[r2SCAN with semicore states] low-density a-InGaZnO4 model with ρ = 4.75 g·cm⁻³, Ga atom (bonded to 4 O at 1.80 to 1.88 Å) (the lower in coupling of 2 such), pristine, quenched model 4 (remark: such values missed their lab check; a learned potential made the glass): ⁷¹Ga quadrupole coupling constant (C_Q) = -19.6 MHz